Simulation summary

According to r2SCAN, an O atom (bonded to 1 In, 1 Ga and 1 Zn; 2.44 Å from the defect) at an O vacancy holding one H (charge -1; as H on metal; the missing O was bonded to 1 In, 1 Ga and 2 Zn; nearest metals Zn at 1.3 Å, Ga at 1.9 Å, Zn at 1.9 Å, In at 2.6 Å and Ga at 3.2 Å) in amorphous InGaZnO4 quenched at 3 K/ps (remark: not checked against measurements; a learned potential made the glass; it may ionize in a larger cell; metals trap two of the electrons, and in HSE06 such forms are almost never as stable as charge +1; without the cell's charged background, about 0.2 eV higher per unit of positive charge; with the core hole its sign may differ) has an initial-state O 1s binding energy relative to the average for oxygen in the defect-free film of -0.61 eV and a change in the atom's initial-state O 1s binding energy on introducing the defect of -0.35 eV. According to PBEsol ΔSCF on r2SCAN+rVV10 geometries, a surface Hf atom (bonded to 3 O and 4 F, and to O of the adsorbate; 2.2 Å below the adsorbate-free surface's top heavy atom) beside intact adsorbed W(CO)6 on F-terminated m-HfO2(-111) (18.3 F nm⁻²) (adsorbed at a surface density of 0.76 × 10¹⁴ per cm²) (remark: its lab check passed, but had no case like this; the surface is metastable, as it has a lower form; its calibration, in a metal, may not carry over; a bond of the surface opens; less sure, as electrons probably drifted into a level that the hole pulls down; less sure for a transition metal in a compound) has a Hf 4f7/2 core ionization energy (relative to the vacuum level of the surface with no adsorbate, calibrated using one experimental peak) of 24.22 eV. According to RPBE, a N interstitial defect (N_i) in Al8Mo3 (#12) (unit cell angle β = 101°) (remark: not checked against measurements) has an E_f − E_f,min for N sites, Al-rich limit bounded by zero native defect formation energy of 0.24 eV. According to r2SCAN+rVV10, a gain peak (mostly the O-H stretch of weakly hydrogen-bonded OH bonded to Si; the lower in wavenumber of 2 such) in the infrared difference spectrum (after less before, reacting groups only, field normal to the surface, 20 cm-1 line width) of the step O-SiMe3* + AlCl3 → O-AlCl2* + SiMe3Cl (earlier: SiMe3(NMe2) binds at O-H and loses NMe2 as HNMe2) on hydroxylated α-cristobalite SiO2(101) (single silanols, 4.9 OH/nm²) (lateral cell size 1.6 nm²) (remark: such values missed their lab check in r2SCAN+rVV10; the product may have lower forms) has a harmonic vibrational frequency of 3666 cm⁻¹.